First-principles data

r2SCAN meta-GGA gives MoReSe4 (space group P-6m2, hexagonal) (remark: doubtful) a net magnetization of 0.2 Bohr magnetons per atom.
GGA-PBEsol gives Co2Pd (space group Immm, orthorhombic) (-1.5% biaxial strain in the (001) plane) a net magnetization of 1.3 Bohr magnetons per atom.
r2SCAN meta-GGA predicts that Fe2CoNi (space group R3m, rhombohedral) has a net magnetization of 2.0 Bohr magnetons per atom.
AM05 gives ordered CoHg0.5Cd0.5 (space group Fm-3m, cubic) (remark: not the ground state) a net magnetization of 0.0 Bohr magnetons per atom.